When cubic perovskite PbMoO3 (Pm-3m) is calculated with PBE, the K$_{0}$ is 188 GPa.

We ran PET-OMat-S (machine-learned potential) on Mo$_{3}$N$_{4}$Ti (No. 187) and found that its K$_{0}$ is 321 GPa.

When Ge$_{4}$Ni$_{3}$Pt (No. 11) is calculated with MACE-MPA-0 (machine-learned potential), the K$_{0}$ is 123 GPa.

We ran PBE on MgO$_{2}$Sr (No. 62) and found that its K$_{0}$ is 66 GPa.

When ScAsO4 (I41/a) is calculated with MACE-MPA-0 (machine-learned potential), the K$_{0}$ is 154 GPa.

When tin monotelluride (SnTe) (No. 225) (on the lattice of GeTe) is calculated with r2SCAN, the K$_{0}$ is 94 GPa. As measured, unstrained SnTe (cubic, Fm-3m) has a bulk modulus of 45.7 GPa (single crystal, 80 K, from single-crystal elastic constants).

We ran PET-OMat-S+D3(BJ) (machine-learned potential) on B3 magnesia and found that its K$_{0}$ is 120 GPa. In the lab, MgO (phase not stated) shows a bulk modulus of 164.6 GPa (single crystal, 73 K, from single-crystal elastic constants).

We ran rigid-ion Morse (force field) on CoMgO$_{2}$ (No. 31) and found that its K$_{0}$ is 117 GPa.